Simulation summary

1. film of ScZn on InGaP₂ (001): r2SCAN with HSE06 band edges (remark: this method failed its lab check) electron barrier 0.70 eV, hole barrier 1.04 eV
2. cubic LaSn₃ (110)/orthorhombic AlTaO₄ (010) contact: r2SCAN+rVV10 with HSE06 band edges (remark: this method failed a lab check: a barrier's change between two metals on one substrate) electron barrier 0.67 eV, hole barrier 4.31 eV
3. NiGe(010)/Ge(001) contact with N dopant atoms on interfacial Ge sites, areal density 1.55 × 10¹⁴ cm⁻²: HSE06 (remark: another sort of site lies lower; an idealized interface; the same calculation in r2SCAN failed its lab check) electron barrier 0.67 eV, hole barrier 0.08 eV
4. orthorhombic PdSi (011)/orthorhombic BaGeO₃ (001) contact: r2SCAN+rVV10 with HSE06 band edges (remark: this method failed a lab check: a barrier's change between two metals on one substrate) electron barrier 0.67 eV, hole barrier 4.84 eV
5. orthorhombic V₆Si₅ (010)/hexagonal AlN (101̄0) contact: r2SCAN+rVV10 with HSE06 band edges (remark: this method failed a lab check: a barrier's change between two metals on one substrate) electron barrier 2.52 eV, hole barrier 3.12 eV
6. interfacial germanium impurity on silicon lattice sites, CoSi₂(001) on Si(001), sevenfold interface, areal density 1.69 × 10¹⁴ cm⁻²: r2SCAN (remark: an idealized interface; this method failed its lab check) electron barrier 0.48 eV, hole barrier 0.29 eV
7. film of ScNi on GaN (0001): r2SCAN with HSE06 band edges (remark: this method failed its lab check) electron barrier 0.69 eV, hole barrier 2.46 eV
8. tetragonal CoPt (001)/cubic MgSe (100) contact: r2SCAN+rVV10 with HSE06 band edges (remark: this method failed a lab check: a barrier's change between two metals on one substrate) electron barrier -0.17 eV, hole barrier 2.71 eV
9. film of TiSi on Si (110), with interfacial W: r2SCAN with HSE06 band edges (remark: this method failed its lab check) electron barrier 0.45 eV, hole barrier 0.67 eV
10. Bi(0001) on PbWO4(001) (scheelite structure): r2SCAN+rVV10 with HSE06 band edges electron barrier 0.95 eV
11. film of WSi₂ on Si (100), with interfacial Mo: r2SCAN with HSE06 band edges (remark: this method failed its lab check) electron barrier 0.61 eV, hole barrier 0.50 eV
12. Ta2Si on Si(001), with segregated C: r2SCAN with HSE06 band edges (remark: this method failed its lab check) electron barrier 0.29 eV, hole barrier 0.83 eV